We ran HSE06 hybrid DFT on AuSbO₂ in P2₁/m (remark: doubtful: it relaxed to a cell whose proportions differ from the given one's by over 8%) and found that its hole mass (harmonic mean over directions) is 1.422 m_e, its shear modulus (Hill average) is 12.35 GPa, its Young's modulus (Hill average) is 31.83 GPa, its highest zone-centre vibration of the computed cell is 642.9 cm⁻¹, its Poisson's ratio (Hill average) is 0.288 and its longitudinal speed of sound in a polycrystal is 2.219 km/s.
When In2Se2S in Cm is calculated with PBEsol+D3(BJ), the hole mass (harmonic mean over directions) is 0.728 m_e.
When Ca2GeSe4 in Ama2 is calculated with DFT (PBEsol) (remark: doubtful), the hole mass (harmonic mean over directions) is 0.943 m_e.
We ran r²SCAN+D3(BJ) on ordered InTeBr₀.₅I₀.₅ in Cm and found that its hole mass (harmonic mean over directions) is 0.483 m_e.
We ran HSE06 hybrid DFT on the cesium silver fluoride Cs₂AgF₅ in P4/mmm (remark: doubtful) and found that its hole mass (harmonic mean over directions) is 1.421 m_e.
We ran DFT (PBEsol) on ordered Mg₀.₄Cd₀.₄Zn₀.₂Se in Imm2 and found that its hole mass (harmonic mean over directions) is 0.643 m_e, its shear modulus (Hill average) is 16.90 GPa, its Young's modulus (Hill average) is 45.72 GPa, its Poisson's ratio (Hill average) is 0.353 and its longitudinal speed of sound in a polycrystal is 3.990 km/s.
We ran optB86b-vdW on Cs₂PbCl₆ (cesium hexachloroplumbate(IV)) in P3̄m1 (remark: doubtful) and found that its hole mass (harmonic mean over directions) is 2.237 m_e.
We ran r2SCAN meta-GGA on ZnSnSe3 in R-3 and found that its hole mass (harmonic mean over directions) is 0.414 m_e.
When CdMgAsO₄F in C2/c is calculated with DFT (PBEsol) (remark: doubtful), the hole mass (harmonic mean over directions) is 4.622 m_e.
We ran r2SCAN meta-GGA on Na₄H₄TeSSe₂ in Cm (remark: doubtful) and found that its hole mass (harmonic mean over directions) is 1.252 m_e.
When the strontium vanadium palladium sulfide SrV₂PdS₈ in P3̄ is calculated with r2SCAN meta-GGA, the hole mass (harmonic mean over directions) is 0.999 m_e.
We ran DFT (PBEsol) on Ba3La4O9 in R32 and found that its hole mass (harmonic mean over directions) is 2.262 m_e, its shear modulus (Hill average) is 31.51 GPa, its Young's modulus (Hill average) is 85.25 GPa, its elastic constant C11 is 150.2 GPa and its elastic constant C12 is 85.98 GPa.
When the barium manganese hydride Ba₂MnH₇ in Cm is calculated with r2SCAN meta-GGA, the hole mass (harmonic mean over directions) is 6.125 m_e, the shear modulus (Hill average) is 13.33 GPa, the Young's modulus (Hill average) is 36.07 GPa, the Poisson's ratio (Hill average) is 0.353 and the longitudinal speed of sound in a polycrystal is 3.721 km/s.
We ran rVV10 on HfSnPtSe3S3 in P1 and found that its hole mass (harmonic mean over directions) is 0.424 m_e, its shear modulus (Hill average) is 13.57 GPa, its Young's modulus (Hill average) is 35.91 GPa, its highest zone-centre vibration of the computed cell is 311.3 cm⁻¹ and its Poisson's ratio (Hill average) is 0.323.
When BaAlGaO4 in Cc is calculated with r²SCAN+D4, the hole mass (harmonic mean over directions) is 1.670 m_e, the highest zone-centre vibration of the computed cell is 897.7 cm⁻¹ and the energy of mixing from BaAl2O4 and BaGa2O4 in the Ama2 structure is 4.117 meV/atom.
When the yttrium scandium indium nitride Y₃Sc₂InN₆ in C2/m is calculated with TM, the hole mass (harmonic mean over directions) is 0.462 m_e.
We ran r2SCAN meta-GGA on LuTeH in P6̄m2 and found that its hole mass (harmonic mean over directions) is 0.192 m_e.
When ordered BaS₀.₂₅Se₀.₇₅ in P4/mmm is calculated with GLLB-SC, the hole mass (harmonic mean over directions) is 0.614 m_e.
When the thallium aluminum phosphide TlAl₃P₄ in P3m1 is calculated with r2SCAN meta-GGA, the hole mass (harmonic mean over directions) is 0.320 m_e.
We ran AM05 on KAgZnS2 in P2/c and found that its hole mass (harmonic mean over directions) is 0.559 m_e.
We ran DFT-LDA on LuInB2O6 in R-3 and found that its hole mass (harmonic mean over directions) is 1.404 m_e, its shear modulus (Hill average) is 72.89 GPa, its Young's modulus (Hill average) is 192.2 GPa, its highest zone-centre vibration of the computed cell is 1256 cm⁻¹, its Poisson's ratio (Hill average) is 0.318 and its longitudinal speed of sound in a polycrystal is 6.515 km/s.
When PtGeS in P2₁3 is calculated with DFT (PBEsol), the hole mass (harmonic mean over directions) is 0.325 m_e, the shear modulus (Hill average) is 84.62 GPa, the Young's modulus (Hill average) is 214.5 GPa, the elastic constant C11 is 303.0 GPa, the elastic constant C12 is 79.20 GPa and the elastic constant C44 is 70.09 GPa.
We ran AM05 on the silver scandium aluminum oxide Ag₂ScAlO₄ in P3̄m1 (1/1 superlattice) (remark: doubtful) and found that its hole mass (harmonic mean over directions) is 0.776 m_e.
When NaH₄WNS₄ in I4̄ is calculated with rVV10, the hole mass (harmonic mean over directions) is 1.238 m_e.
We ran r2SCAN meta-GGA on K3TlIn2I6 in Cm and found that its hole mass (harmonic mean over directions) is 1.306 m_e, its highest zone-centre vibration of the computed cell is 111.8 cm⁻¹ and its energy of mixing from KTlI2 and KInI2 in the R3m structure is -0.015 meV/atom.
When ordered Sc₀.₄Ga₀.₂Al₀.₄N in I4̄m2 is calculated with TM, the hole mass (harmonic mean over directions) is 1.321 m_e.
When Y₂CS in P6₃/mmc is calculated with r2SCAN meta-GGA, the hole mass (harmonic mean over directions) is 0.394 m_e.
We ran rMS-RPBEl on LiTiNO in P6̄m2 and found that its hole mass (harmonic mean over directions) is 1.172 m_e.
When Cs₂CaCl₂I₂ in I4/mmm is calculated with DFT-LDA, the hole mass (harmonic mean over directions) is 1.164 m_e.
When AgCuHgSnSe₄ in I4̄ is calculated with HSE06 hybrid DFT (remark: doubtful: the gap is so narrow that the bands may be inverted), the hole mass (harmonic mean over directions) is 0.095 m_e.
When NaBiF₄ (sodium bismuth fluoride) in P4/mmm is calculated with r2SCAN meta-GGA (remark: doubtful), the hole mass (harmonic mean over directions) is 4.184 m_e.
We ran BEEF-vdW on MoW3O12 in P1 and found that its hole mass (harmonic mean over directions) is 1.879 m_e and its energy of mixing from WO3 and MoO3 in the P21/c structure is 3.977 meV/atom.